Within HSE06, Y$_3$Si$_4$ (Cmcm, #63) is found to have a formation energy of -0.79 eV per atom.